Simulation summary

Q: What does hybrid DFT (HSE06) give for C3H4BrCdN3S (No. 14)?
A: The calculated band gap is 4.50 eV.

Task: estimate the DFT (r2SCAN) result for RbLa2Ti2TaO10 (No. 99).
Answer: calculated least direct gap with spin-orbit coupling 2.68 eV

Task: estimate the r²SCAN+rVV10 result for CH6N8O5 (No. 11).
Answer: bulk over shear modulus 2.25, longitudinal sound speed 4.34 km/s, transverse sound speed 2.29 km/s, mean sound speed 2.56 km/s, Debye temperature 360 K and minimum lattice thermal conductivity 1.1 W/(m K)

Task: estimate the DFT (r2SCAN) result for Nb12Ga3Ge (No. 47).
Answer: wavelength (dip in reflectance) 470 nm and reflectance (dip in reflectance) 52 %